Q: What does hybrid DFT (HSE06) give for AlSeTe$_3$TlZn (space group P1)?
A: The unit-cell edge length a is 5.962 Å, the unit-cell edge length b is 5.959 Å, the lattice parameter c is 7.428 Å, the ρ$_{calc}$ is 5.741 g/cm3 and the mean distance to the closest neighbouring atom is 2.566 Å.